Computed values

* PdCu2Sb2 (space group P6_3/mmc): GGA-PBEsol energy of formation -0.2 eV per atom
* LaCo6Si6 (space group R-3m), NM calculation: r²SCAN volume 13 Å³ per atom
* Rh2SiSe5 (space group R-3m): r2SCAN+rVV10 volume 22 Å³ per atom
* MnZnSb2 (space group P2_1/c): r2SCAN+rVV10 volume 24 Å³ per atom